Calculations on tetragonal SrMnOsO4 (strontium manganese osmium oxide) (I4mm) with r²SCAN yield a DOS near EF (about ±0.2 eV) of 0.358 states/eV per atom, a spin polarization ratio near the Fermi energy of 12.47 % and a largest single-site spin moment (m_max) of 3.991 Bohr magnetons. With r²SCAN, we obtain for Hf2Ti3CN4 (R3m) (-3% biaxial strain in the (0001) plane, other dimensions held) a DOS near EF (about ±0.2 eV) of 0.327 states/eV per atom.